DFT results

Cs4RhCuC4 (#164), +4.5% biaxial strain in the (11-20) plane, other dimensions held by vdW-DF (remark: doubtful) → hole mass (harmonic mean over directions) 6.830 m_e
rhombohedral GeSe (#160) by DFT (LDA) → lowest optical phonon at the zone centre (negative if imaginary) 85.98 cm⁻¹
In2GaSbAs2 (Imm2) by revTPSS → volume 28.6 Å³ per atom
SrPbSn2O6 (#25) by DFT-PBE → density 7.438 g/cm³, mean distance to the nearest neighbour 2.171 Å, lattice constant a 4.114 Å, lattice constant b 8.242 Å, lattice constant c 4.136 Å, mean distance from the Sr site to its 12 nearest neighbours 2.893 Å
BiFe2SbO6 (#8), -1% biaxial strain in the (100) plane by DFT-PBE → net moment 0.99 μB per atom
NbCu (#187) by SevenNet-0 (machine-learned potential) (remark: without LO-TO splitting) → top optical phonon 192 cm⁻¹
PbSiGe2 (P3m1), -1.6% biaxial strain in the (0001) plane by DFT-PBEsol → density of states within about 0.4 eV of the Fermi level 0.208 states/eV per atom, energy relative to the unstrained cell 4.585 meV/atom, mean in-plane stress, positive in tension -1.710 GPa
GeSi2O6 (#21), -1% uniaxial strain along [100] by DFT-PBEsol → energy relative to the unstrained cell 0.533 meV/atom, uniaxial stress, positive in tension -1.160 GPa
TiVMnCu (#99) by DFT-PBEsol → density 7.151 g/cm³, mean distance to the nearest neighbour 2.492 Å, lattice constant a 2.913 Å, lattice constant c 5.948 Å, mean distance from the Cu site to its 14 nearest neighbours 2.740 Å
In3Ga5P8 (#156) by PET-MAD-S 1.6 (machine-learned potential) → energy of formation -0.42 eV per atom
MgCdTe2 (P3m1), +3% uniaxial strain along [11-20], other dimensions held by DFT (LDA) (remark: doubtful) → energy relative to the unstrained cell 5.196 meV/atom
Sr2AgGaO4 (P4/mmm), +1.5% shear strain between [110] and [001] by HSE06@PBE → theoretical band gap 2.81 eV